Simulation summary

Formula & Symmetry & Case & Method & True tensile stress (at 15% tensile strain) [GPa] & True tensile stress (at 17.5% tensile strain) [GPa] & True tensile stress (at 18.8% tensile strain) [GPa] & True tensile stress (at 20% tensile strain) [GPa] \\
\hline
cubic Ta & Im$\bar{3}$m, no. 229 & under uniaxial tension along [210], all other stress components relaxed & r2SCAN & 16.3 & 17.4 & 17.1 & 15.3 \\